Computed values

## MgBe2S3 [Cc]
DFT (r2SCAN) results
remark: signs depend on the cell's orientation
piezoelectric constant e31: -0.02 C m⁻²
piezoelectric constant e32: 0.02 C m⁻²
piezoelectric constant e33: -0.12 C m⁻²
piezoelectric constant e35: -0.06 C m⁻²

## BaB5O7F3 [Cmc21]
DFT (r2SCAN) results
remark: signs depend on the cell's orientation
piezoelectric constant e15: 0.03 C m⁻²
piezoelectric constant e24: 0.06 C m⁻²
piezoelectric constant e31: -0.04 C m⁻²
piezoelectric constant e32: 0.23 C m⁻²
piezoelectric constant e33: 0.32 C m⁻²

## ScIn(AsO4)2 [I-4m2]
DFT (r2SCAN) results
remark: signs depend on the cell's orientation
piezoelectric constant e15: -0.27 C m⁻²
piezoelectric constant e31: 0.07 C m⁻²

## ZnAl2S4 [I-42m]
DFT (r2SCAN) results
remark: signs depend on the cell's orientation
piezoelectric constant e14: -0.13 C m⁻²
piezoelectric constant e36: -0.18 C m⁻²

## YScO2(O2) [Cm]
DFT (r2SCAN) results
remark: signs depend on the cell's orientation
piezoelectric constant e31: 0.25 C m⁻²
piezoelectric constant e32: -0.15 C m⁻²
piezoelectric constant e33: 0.03 C m⁻²
piezoelectric constant e35: -0.02 C m⁻²

## AgMgGaTe3 [Cm]
r2SCAN+rVV10 and r2SCAN results
remark: signs depend on the cell's orientation
piezoelectric constant e31: 0.03 C m⁻²
piezoelectric constant e32: 0.00 C m⁻²
piezoelectric constant e33: -0.08 C m⁻²
piezoelectric constant e35: -0.04 C m⁻²

## LuYO3 [C2]
DFT (r2SCAN) results
remark: signs depend on the cell's orientation
piezoelectric constant e34: -0.01 C m⁻²
piezoelectric constant e36: 0.00 C m⁻²

## BaAg2GeSe3S [P1]
r2SCAN+rVV10 and r2SCAN results
remark: signs depend on the cell's orientation
piezoelectric constant e21: 0.04 C m⁻²
piezoelectric constant e22: -0.18 C m⁻²
piezoelectric constant e23: -0.01 C m⁻²
piezoelectric constant e24: 0.04 C m⁻²
piezoelectric constant e25: 0.01 C m⁻²
piezoelectric constant e26: -0.02 C m⁻²

## Ca3Fe2TiO8 [P21]
r2SCAN+U and HSE06 results
remark: signs depend on the cell's orientation
piezoelectric constant e14: 0.01 C m⁻²
piezoelectric constant e16: -0.22 C m⁻²
piezoelectric constant e21: 0.50 C m⁻²
piezoelectric constant e22: -0.35 C m⁻²
piezoelectric constant e23: 0.24 C m⁻²
piezoelectric constant e25: 0.00 C m⁻²

## Zn3Te2Se [Cc]
r2SCAN+rVV10 and r2SCAN results
remark: signs depend on the cell's orientation
piezoelectric constant e31: -0.01 C m⁻²
piezoelectric constant e32: -0.01 C m⁻²
piezoelectric constant e33: 0.05 C m⁻²
piezoelectric constant e35: 0.00 C m⁻²

## Ca7H12Cl2 [P-6]
DFT (r2SCAN) results
remark: signs depend on the cell's orientation
piezoelectric constant e11: 0.14 C m⁻²
piezoelectric constant e22: 0.10 C m⁻²

## AlPO4 [P21]
DFT (r2SCAN) results
remark: signs depend on the cell's orientation
piezoelectric constant e14: 0.01 C m⁻²
piezoelectric constant e16: 0.05 C m⁻²
piezoelectric constant e21: 0.14 C m⁻²
piezoelectric constant e22: -0.14 C m⁻²
piezoelectric constant e23: 0.03 C m⁻²
piezoelectric constant e25: -0.03 C m⁻²

## CaLa2S4 [I-42d]
DFT (r2SCAN) results
remark: signs depend on the cell's orientation
piezoelectric constant e14: -0.34 C m⁻²
piezoelectric constant e36: -0.43 C m⁻²

## Zn2(SeO4)(TeO3) [P21]
DFT (r2SCAN) results
remark: signs depend on the cell's orientation
piezoelectric constant e34: -0.01 C m⁻²
piezoelectric constant e36: -0.04 C m⁻²

## FeZrSbO6 [P312]
r2SCAN+U and HSE06 results
remark: signs depend on the cell's orientation
piezoelectric constant e14: 0.02 C m⁻²
piezoelectric constant e22: -0.01 C m⁻²

## Ag2CuPO4 [P1]
DFT (r2SCAN) results
remark: signs depend on the cell's orientation
piezoelectric constant e21: 0.43 C m⁻²
piezoelectric constant e22: 0.64 C m⁻²
piezoelectric constant e23: 0.65 C m⁻²
piezoelectric constant e24: 0.16 C m⁻²
piezoelectric constant e25: -0.47 C m⁻²
piezoelectric constant e26: 0.20 C m⁻²

## AgC4N3 [Ima2]
r2SCAN+rVV10 and r2SCAN results
remark: signs depend on the cell's orientation
piezoelectric constant e15: 0.42 C m⁻²
piezoelectric constant e24: -0.02 C m⁻²
piezoelectric constant e31: 0.53 C m⁻²
piezoelectric constant e32: 0.02 C m⁻²
piezoelectric constant e33: 0.32 C m⁻²

## kurgantaite (SrCaB5O9Cl·H2O)
DFT (r2SCAN) results
remark: signs depend on the cell's orientation
piezoelectric constant e21: -1.59 C m⁻²
piezoelectric constant e22: 0.71 C m⁻²
piezoelectric constant e23: -0.70 C m⁻²
piezoelectric constant e24: 0.24 C m⁻²
piezoelectric constant e25: 0.09 C m⁻²
piezoelectric constant e26: 0.16 C m⁻²

## BaGa2SiS6 [P1]
DFT (r2SCAN) results
remark: signs depend on the cell's orientation
piezoelectric constant e31: -0.08 C m⁻²
piezoelectric constant e32: -0.03 C m⁻²
piezoelectric constant e33: -0.37 C m⁻²
piezoelectric constant e34: -0.24 C m⁻²
piezoelectric constant e35: -0.03 C m⁻²
piezoelectric constant e36: -0.12 C m⁻²

## Ni2PdTiO6 [R3]
r2SCAN+U and HSE06 results
remark: signs depend on the cell's orientation
piezoelectric constant e11: -0.06 C m⁻²
piezoelectric constant e14: -0.61 C m⁻²
piezoelectric constant e15: 1.14 C m⁻²
piezoelectric constant e22: 0.42 C m⁻²
piezoelectric constant e31: 0.32 C m⁻²
piezoelectric constant e33: 1.33 C m⁻²

## CdZn4Se4S [Imm2]
DFT (r2SCAN) results
remark: signs depend on the cell's orientation
piezoelectric constant e15: -0.07 C m⁻²
piezoelectric constant e24: 0.09 C m⁻²
piezoelectric constant e31: -0.06 C m⁻²
piezoelectric constant e32: 0.08 C m⁻²
piezoelectric constant e33: 0.00 C m⁻²

## Ag4ZrSe4 [I-42m]
r2SCAN+rVV10 and r2SCAN results
remark: signs depend on the cell's orientation
piezoelectric constant e14: -0.31 C m⁻²
piezoelectric constant e36: -0.05 C m⁻²

## K3B6O10Cl [R3m]
DFT (r2SCAN) results
remark: signs depend on the cell's orientation
piezoelectric constant e15: -0.08 C m⁻²
piezoelectric constant e22: -0.02 C m⁻²
piezoelectric constant e31: -0.07 C m⁻²
piezoelectric constant e33: 0.31 C m⁻²

## Ag3Cu3P2S8 [P1]
DFT (r2SCAN) results
remark: signs depend on the cell's orientation
piezoelectric constant e21: -0.04 C m⁻²
piezoelectric constant e22: 0.07 C m⁻²
piezoelectric constant e23: -0.03 C m⁻²
piezoelectric constant e24: -0.02 C m⁻²
piezoelectric constant e25: -0.01 C m⁻²
piezoelectric constant e26: -0.13 C m⁻²